ZrPt (P63/mmc): calculated and measured properties

Band gap: calculated: DFT (r2SCAN) 0.00 eV; DFT (PBE) 0.00 eV | expt.: 0 eV (Mg type (hexagonal), a metal, no gap)